Computed values

Q: What does r2SCAN with a full core hole give for a random O atom in amorphous Ga-Zn oxide (Ga:Zn = 2:1) (defect-free) (remark: such values missed their lab check; a learned potential made the glass)?
A: The O K-edge onset (σ = 0.25 Mb, 1 eV broadening, calibrated to expt. ZnO peak, avg. of 64 sites) is 532.70 eV, the lower end of the range of oxygen K-edge onsets across 64 sites (defined at 0.25 Mb, 1 eV spectral broadening, energy axis calibrated with the measured ZnO peak) is 531.85 eV, the upper end of the range of oxygen K-edge onsets across 64 sites (defined at 0.25 Mb, 1 eV spectral broadening, energy axis calibrated with the measured ZnO peak) is 533.47 eV, the spread (1 s.d.) of the X-ray absorption onset at the oxygen K edge among 64 sites is 0.38 eV, the O K-edge absorption onset averaged over the 30 sites bonded to 2 Ga and 1 Zn (0.25 Mb threshold, 1 eV broadening, calibrated to the measured ZnO peak) is 532.67 eV and the O K-edge absorption onset averaged over the 4 sites bonded to 2 Ga and 2 Zn (0.25 Mb threshold, 1 eV broadening, calibrated to the measured ZnO peak) is 532.86 eV.

Q: What does r2SCAN with half a core hole give for an O atom (neighbours Ga at 1.93 Å (which has 5 O), Ga at 2.04 Å (5 O), In at 2.28 Å (6 O), In at 2.32 Å (6 O)) in amorphous InGaO_x (In/Ga = 1/2) (defect-free, melt-quenched sample 4, broadened by 1 eV, energy scale aligned to the experimental peak of ZnO) (remark: such values missed their lab check; a learned potential made the glass)?
A: The O K-edge absorption onset at a cross section of 0.25 Mb is 532.16 eV, the centre of gravity of the oxygen K-edge X-ray absorption spectrum over 528–548 eV is 538.61 eV, the oxygen K-edge absorption peak energy (1st of 3 peaks) is 534.2 eV, the O K-edge XAS peak position (peak 2 of 3) is 539.1 eV and the energy of the 3rd of 3 absorption maxima at the oxygen K edge is 545.8 eV.

Q: What does r2SCAN with half a core hole give for an O atom (neighbours In at 2.15 Å (which has 5 O), In at 2.23 Å (5 O), In at 2.27 Å (6 O), In at 2.27 Å (6 O)) in amorphous In-Ga-Zn-O (In:Ga:Zn = 2:1:1) (defect-free, melt-quenched sample 7, broadened by 1 eV, energy scale aligned to the experimental peak of ZnO) (remark: such values missed their lab check; a learned potential made the glass)?
A: The O K-edge absorption onset at a cross section of 0.25 Mb is 531.08 eV, the centre of gravity of the oxygen K-edge X-ray absorption spectrum over 528–548 eV is 538.26 eV, the oxygen K-edge absorption peak energy (1st of 4 peaks) is 532.8 eV, the O K-edge XAS peak position (peak 2 of 4) is 536.0 eV, the energy of the 3rd of 4 absorption maxima at the oxygen K edge is 538.7 eV and the O K-edge NEXAFS peak position (4th of 4) is 547.0 eV.

Q: What does r2SCAN with a full core hole give for an O atom (neighbours Ga at 1.82 Å (which has 4 O), Ga at 1.85 Å (4 O), Zn at 2.05 Å (5 O)) in amorphous GaZnO_x (Ga/Zn = 5/1) (defect-free, melt-quenched sample 2, broadened by 1 eV, energy scale aligned to the experimental peak of ZnO) (remark: such values missed their lab check; a learned potential made the glass)?
A: The O K-edge absorption onset at a cross section of 0.25 Mb is 532.66 eV, the centre of gravity of the oxygen K-edge X-ray absorption spectrum over 528–548 eV is 538.49 eV, the oxygen K-edge absorption peak energy (1st of 2 peaks) is 536.7 eV and the O K-edge XAS peak position (peak 2 of 2) is 543.8 eV.

Q: What does LAK with a full core hole on r2SCAN geometries give for the mean spectrum of 8 random O atoms in amorphous Ga-Zn oxide (Ga:Zn = 1:5) (defect-free, quenched sample 6, 1 eV broadening, energy scale calibrated to ZnO's measured peak) (remark: such values missed their lab check; a learned potential made the glass)?
A: The O K-edge absorption onset at a cross section of 0.25 Mb is 532.14 eV, the centre of gravity of the oxygen K-edge X-ray absorption spectrum over 528–548 eV is 538.48 eV and the position of the only O K-edge absorption peak is 534.8 eV.

Task: estimate the r2SCAN with half a core hole result for an O atom (neighbours Zn at 2.01 Å (which has 4 O), Zn at 2.05 Å (4 O), Zn at 2.05 Å (4 O), In at 2.19 Å (6 O)) in non-crystalline InGaZnO4 formed by cooling at 270 kelvin per picosecond (defect-free, melt-quenched sample 5, broadened by 1 eV, energy scale aligned to the experimental peak of ZnO) (remark: such values missed their lab check; a learned potential made the glass).
Answer: O K-edge absorption onset at a cross section of 0.25 Mb 531.25 eV, centre of gravity of the oxygen K-edge X-ray absorption spectrum over 528–548 eV 538.58 eV, oxygen K-edge absorption peak energy (1st of 3 peaks) 534.4 eV, O K-edge XAS peak position (peak 2 of 3) 537.3 eV and energy of the 3rd of 3 absorption maxima at the oxygen K edge 541.5 eV

Q: What does LAK with a full core hole on r2SCAN geometries give for an O atom (neighbours Ga at 1.76 Å (which has 4 O), Ga at 1.83 Å (5 O)) in non-crystalline Ga2O3 (defect-free, melt-quenched sample 5, broadened by 1 eV, energy scale aligned to the experimental peak of ZnO) (remark: such values missed their lab check; a learned potential made the glass)?
A: The O K-edge absorption onset at a cross section of 0.25 Mb is 531.01 eV, the centre of gravity of the oxygen K-edge X-ray absorption spectrum over 528–548 eV is 538.27 eV, the oxygen K-edge absorption peak energy (1st of 5 peaks) is 534.7 eV, the O K-edge XAS peak position (peak 2 of 5) is 538.3 eV, the energy of the 3rd of 5 absorption maxima at the oxygen K edge is 540.1 eV and the O K-edge NEXAFS peak position (4th of 5) is 542.4 eV.

Task: estimate the LAK with a full core hole on r2SCAN geometries result for an O atom (of a hydroxyl; neighbours Zn at 1.96 Å (which has 4 O), In at 2.18 Å (6 O); H at 0.979 Å; 0.98 Å from the defect) at interstitial H (charge +1; as a hydroxyl; nearest metals Zn at 2.4 Å, Zn at 2.5 Å, In at 2.6 Å, Zn at 2.6 Å and Zn at 3.0 Å) in amorphous In-Zn oxide (In:Zn = 2:1) (1 eV broadening, energy scale calibrated to ZnO's measured peak) (remark: such values missed their lab check; a learned potential made the glass).
Answer: O K-edge absorption onset at a cross section of 0.25 Mb 533.32 eV, centre of gravity of the oxygen K-edge X-ray absorption spectrum over 528–548 eV 539.09 eV, oxygen K-edge absorption peak energy (1st of 2 peaks) 535.8 eV and O K-edge XAS peak position (peak 2 of 2) 537.3 eV

Task: estimate the r2SCAN with half a core hole result for an O atom (neighbours Ga at 1.85 Å (which has 4 O), In at 2.10 Å (4 O), In at 2.49 Å (6 O)) in amorphous In-Ga-Zn-O (In:Ga:Zn = 4:1:1) (defect-free, melt-quenched sample 7, broadened by 1 eV, energy scale aligned to the experimental peak of ZnO) (remark: such values missed their lab check; a learned potential made the glass).
Answer: O K-edge absorption onset at a cross section of 0.25 Mb 531.46 eV, centre of gravity of the oxygen K-edge X-ray absorption spectrum over 528–548 eV 538.26 eV, oxygen K-edge absorption peak energy (1st of 2 peaks) 534.1 eV and O K-edge XAS peak position (peak 2 of 2) 540.3 eV

Q: What does r2SCAN with a full core hole give for an O atom (neighbours Ga at 1.82 Å (which has 4 O), Ga at 1.85 Å (4 O), Zn at 1.97 Å (4 O)) in amorphous In-Ga-Zn-O (In:Ga:Zn = 1:2:1) (defect-free, melt-quenched sample 5, broadened by 1 eV, energy scale aligned to the experimental peak of ZnO) (remark: such values missed their lab check; a learned potential made the glass)?
A: The O K-edge absorption onset at a cross section of 0.25 Mb is 532.39 eV, the centre of gravity of the oxygen K-edge X-ray absorption spectrum over 528–548 eV is 539.09 eV, the oxygen K-edge absorption peak energy (1st of 2 peaks) is 535.0 eV and the O K-edge XAS peak position (peak 2 of 2) is 537.6 eV.

Q: What does r2SCAN with a full core hole give for an O atom (neighbours Ga at 1.91 Å (which has 4 O), In at 2.12 Å (5 O), In at 2.21 Å (5 O), In at 2.31 Å (6 O); 2.32 Å from the defect) at an O vacancy (charge 0; the missing O was bonded to 4 In; nearest metals In at 1.7 Å, In at 1.9 Å, In at 2.3 Å, In at 2.4 Å and Ga at 3.5 Å) in amorphous InGaO_x (In/Ga = 2/1) (broadened by 1 eV, energy scale aligned to the experimental peak of ZnO) (remark: such values missed their lab check; a learned potential made the glass; it may ionize in a larger cell)?
A: The O K-edge absorption onset at a cross section of 0.25 Mb is 531.58 eV, the centre of gravity of the oxygen K-edge X-ray absorption spectrum over 528–548 eV is 538.58 eV, the oxygen K-edge absorption peak energy (1st of 2 peaks) is 534.5 eV and the O K-edge XAS peak position (peak 2 of 2) is 539.7 eV.

Q: What does r2SCAN with half a core hole give for an O atom (of a hydroxyl; neighbours In at 2.26 Å (which has 5 O), In at 2.27 Å (6 O), In at 2.37 Å (6 O); H at 0.978 Å; 0.98 Å from the defect) at interstitial H (charge +1; as a hydroxyl; nearest metals In at 2.6 Å, In at 2.7 Å, In at 2.7 Å, In at 2.8 Å and In at 2.9 Å) in amorphous InZnO_x (In/Zn = 1/1) (broadened by 1 eV, energy scale aligned to the experimental peak of ZnO) (remark: such values missed their lab check; a learned potential made the glass)?
A: The O K-edge absorption onset at a cross section of 0.25 Mb is 533.16 eV, the centre of gravity of the oxygen K-edge X-ray absorption spectrum over 528–548 eV is 539.46 eV, the oxygen K-edge absorption peak energy (1st of 2 peaks) is 535.0 eV and the O K-edge XAS peak position (peak 2 of 2) is 539.3 eV.

Q: What does r2SCAN with a full core hole give for an O atom (neighbours Ga at 1.91 Å (which has 5 O), In at 2.13 Å (5 O), Zn at 2.17 Å (4 O), In at 2.30 Å (6 O)) in amorphous In-Ga-Zn-O (In:Ga:Zn = 2:1:2) (defect-free, melt-quenched sample 7, broadened by 1 eV, energy scale aligned to the experimental peak of ZnO) (remark: such values missed their lab check; a learned potential made the glass)?
A: The O K-edge absorption onset at a cross section of 0.25 Mb is 532.00 eV, the centre of gravity of the oxygen K-edge X-ray absorption spectrum over 528–548 eV is 538.25 eV, the oxygen K-edge absorption peak energy (1st of 2 peaks) is 534.6 eV and the O K-edge XAS peak position (peak 2 of 2) is 538.4 eV.

Task: estimate the r2SCAN with half a core hole result for an O atom (neighbours Ga at 1.85 Å (which has 4 O), Ga at 1.92 Å (5 O), Ga at 1.98 Å (5 O)) in amorphous InGaO_x (In/Ga = 1/5) (defect-free, melt-quenched sample 1, broadened by 1 eV, energy scale aligned to the experimental peak of ZnO) (remark: such values missed their lab check; a learned potential made the glass).
Answer: O K-edge absorption onset at a cross section of 0.25 Mb 532.54 eV, centre of gravity of the oxygen K-edge X-ray absorption spectrum over 528–548 eV 539.37 eV, oxygen K-edge absorption peak energy (1st of 3 peaks) 534.5 eV, O K-edge XAS peak position (peak 2 of 3) 538.6 eV and energy of the 3rd of 3 absorption maxima at the oxygen K edge 542.9 eV

Q: What does r2SCAN with a full core hole give for an O atom (neighbours Ga at 1.86 Å (which has 4 O), Zn at 2.02 Å (4 O), Zn at 2.03 Å (4 O), Zn at 2.11 Å (4 O)) in amorphous In-Ga-Zn-O (In:Ga:Zn = 1:3:6) (defect-free, melt-quenched sample 8, broadened by 1 eV, energy scale aligned to the experimental peak of ZnO) (remark: such values missed their lab check; a learned potential made the glass)?
A: The O K-edge absorption onset at a cross section of 0.25 Mb is 532.73 eV, the centre of gravity of the oxygen K-edge X-ray absorption spectrum over 528–548 eV is 538.59 eV, the oxygen K-edge absorption peak energy (1st of 4 peaks) is 534.8 eV, the O K-edge XAS peak position (peak 2 of 4) is 536.8 eV, the energy of the 3rd of 4 absorption maxima at the oxygen K edge is 542.4 eV and the O K-edge NEXAFS peak position (4th of 4) is 545.4 eV.

Task: estimate the r2SCAN with a full core hole result for an O atom (neighbours Zn at 1.96 Å (which has 4 O), In at 2.11 Å (5 O), In at 2.23 Å (6 O), In at 2.46 Å (5 O); 2.14 Å from the defect) at an O vacancy (charge +2; the missing O was bonded to 2 In and 1 Ga; nearest metals In at 1.7 Å, Ga at 2.1 Å, In at 2.5 Å, Ga at 2.8 Å and Zn at 3.0 Å) in amorphous In-Ga-Zn-O (In:Ga:Zn = 2:3:1) (broadened by 1 eV, energy scale aligned to the experimental peak of ZnO) (remark: such values missed their lab check; a learned potential made the glass; includes a lasting rearrangement of the glass).
Answer: O K-edge absorption onset at a cross section of 0.25 Mb 531.48 eV, centre of gravity of the oxygen K-edge X-ray absorption spectrum over 528–548 eV 538.13 eV, oxygen K-edge absorption peak energy (1st of 2 peaks) 532.6 eV and O K-edge XAS peak position (peak 2 of 2) 538.4 eV